First-principles data

According to HSE06 on r²SCAN geometries, a Ga atom (bonded to 4 O; 3.67 Å from the defect) at an O vacancy (charge 0; the missing O was bonded to 3 In and 1 Ga; nearest metals In at 2.0 Å, Ga at 2.0 Å, In at 2.2 Å, In at 2.5 Å and Zn at 3.5 Å) in low-density amorphous structure of InGaZnO₄ at 4.75 grams per cubic centimetre (remark: such values missed their lab check; a learned potential made the glass; the sign means little, as η is near 1) has a ⁷¹Ga quadrupolar coupling constant C_Q of 24.2 MHz.